First-principles data

r2SCAN+D3(BJ) run on Y2SeS2 (space group C2/m) finished: relative permittivity εr (electronic contribution, averaged over directions) = 5.693, long-wavelength refractive index n∞ averaged over polarisation directions = 2.386
PBEsol run on tetragonal CdZn₂STe₂ (space group I-4m2, #119) finished: average volume per atom = 26.6 Å³/atom
PBEsol run on trigonal Cs₂LiRhF₆ (space group P-3m1, #164) finished: elastic stiffness coefficient c33 = 62.88 GPa, elastic stiffness coefficient c44 = 3.89 GPa, Voigt-Reuss-Hill Poisson ratio ν_VRH = 0.337, speed of sound (longitudinal, polycrystalline) = 2.804 km s⁻¹, vt (polycrystal) = 1.390 km s⁻¹, elastic Debye temperature θD = 180.6 K
RPA@r2SCAN run on tetragonal CaYIr₂ (space group P4/mmm, #123) finished: ΔEf = -0.45 eV atom⁻¹
r2SCAN+D3(BJ)-ATM run on Cd2Zn5S7 (space group R3m) (remark: doubtful: it includes the strain energy of another functional's geometry) finished: ΔEf = -0.95 eV atom⁻¹
PBEsol+SOC run on rhombohedral FrRuCl₆ (space group R-3, #148) (remark: not the ground state) finished: highest spin magnetic moment among all atomic sites = 1.800 μB, largest orbital moment magnitude on any atom = 0.010 μB
HISS run on trigonal CdIr₂Sn₂ (space group P-3m1, #164), (0001) biaxial strain, ε∥ = +3%, ε⊥ = 0 finished: theoretical VBM–CBM gap = 0.00 eV
r2SCAN+D3(BJ) run on monoclinic SnGeS₂Se₂ (space group C2/m, #12) finished: theoretical VBM–CBM gap = 0.31 eV